[scalar-relativistic MP2] pair of neutral Te and La atoms in vacuum, lowest electronic state found, head-on collision, by centre-of-mass energy (remark: not checked against measurements): distance of closest approach (at 1 eV) = 2.118 Å, distance of closest approach (at 3 eV) = 2.052 Å, distance of closest approach (at 100 eV) = 1.326 Å, distance of closest approach (at 300 eV) = 1.026 Å, distance of closest approach (at 1000 eV) = 0.748 Å, distance of closest approach (at 3000 eV) = 0.537 Å
[HSE06 on r2SCAN geometries] In-Ga-Zn oxide (amorphous, 3:1:1 metal atomic ratio), O atom (bonded to 2 In, 1 Ga and 1 Zn; 3.27 Å from the defect) at interstitial H (charge +1; as a hydroxyl; nearest metals Ga at 2.6 Å, In at 2.6 Å, In at 2.6 Å, In at 3.0 Å and Zn at 3.2 Å) (remark: such values missed their lab check; a learned potential made the glass): quadrupole coupling C_Q of ¹⁷O = -2.30 MHz
[DD-r2SCAN] diamond cubic Si [Fd-3m], B on Si's site next to In on Si's site, net spin 0 μB at charge 0 and 1 μB at charge -1 (remark: the spin is unsure; from an extrapolated curve; such barriers missed their lab check, and real ones can be far lower): classical capture barrier from the configuration-coordinate curves (hole capture at charge -1) = 0.11 eV
[rev-vdW-DF2//r2SCAN+rVV10] butanal adsorbed on α-cristobalite SiO2(101) with 2.4 OSiMe3 and 2.4 OH per nm², coverage 0.61 per nm², reacted: C5H11O (with CH3 from the surface, on Si) (remark: not checked against measurements; one of several forms of this termination; other products may be lower): reactive adsorption energy from the gas (negative if exothermic) = -1.81 eV
[r2SCAN+rVV10] bare Mo(110), reaction MoCl5 → MoCl4* + Cl* at a full inhibitor layer of methanesulfonic acid (bound by MeSO3H → CH3SO3* + ½ H2; 5.9 per nm²), less one molecule per cell,, 1.54 nm² cell (remark: not checked against measurements; a higher saddle may lie on the way; an unconfirmed saddle; the reference layer relaxed to a lower form): transition-state energy (relative to the separated reactants) = -0.79 eV
[rev-vdW-DF2] gaseous GeBr4, from the crystal with space group Pa-3, 8 formula units per primitive cell: dipole moment = 0.00 D, lowest harmonic wavenumber = 70 cm-1, mean Ge-Br bond length = 2.302 Å
[rev-vdW-DF2//r2SCAN+rVV10] β-ZrF4(100) plus one ZrF4 formula unit, reaction Zr(Me2amd)2* + 2 F* → ZrF2(Me2amd)2(g) (Me2amd = N,N'-dimethylacetamidinate) at the added Zr atom (originally bonded to 6 F), 1.54 nm² cell (remark: not checked against measurements): desorption energy of the etch product = 2.39 eV
[HSE06 on r2SCAN geometries] melt-quenched amorphous InGaZnO4 (quench rate 270 K/ps), In atom (with a share of the trapped electrons; neighbours O at 2.19, 2.21, 2.31 and 2.31 Å; nearest metal In at 2.83 Å; 3.45 Å from the defect) at interstitial H (charge -1; as a hydroxyl; nearest metals Ga at 2.5 Å, In at 2.7 Å, Zn at 3.0 Å, In at 3.4 Å and In at 3.5 Å) (remark: such values missed their lab check, which had only other elements; a learned potential made the glass; it may ionize in a larger cell; metals trap two of the electrons, and in HSE06 such forms are almost never as stable as charge +1; the sign means little, as η is near 1): quadrupole coupling C_Q of ¹¹⁵In = -211 MHz, field-gradient asymmetry η = 0.88